Computed values

DFT (r2SCAN) run on CaScPt2 (P4/mmm) finished: colour CIELAB (L*) = 83, colour CIELAB (a*) = 1, colour CIELAB (b*) = 15, colour CIELAB (C*) = 15
DFT (r2SCAN) run on ZrCoNiAl (F-43m) finished: colour CIELAB (L*) = 78, colour CIELAB (a*) = 1, colour CIELAB (b*) = 16, colour CIELAB (C*) = 16